Computed values

BeZn4S3Te2 (space group R3m)
functional: PET-OMat-S (machine-learned potential)
V/N: 23 Å³/atom